monoclinic Al4PbBaO8 [Pm]
functional: r²SCAN
average distance from Ba to its 8 nearest neighbors: 2.878 Å
average distance from Pb to its 8 nearest neighbors: 2.880 Å